Calculated properties

orthorhombic Ca<sub>2</sub>La<sub>3</sub>Zn<sub>3</sub> [No. 71] by DFT (r2SCAN) → calculated bandgap energy 0.00 eV